- CsRbPb2I6 (cesium rubidium lead iodide) in P4/mmm: mBJ electron effective mass 0.20 m0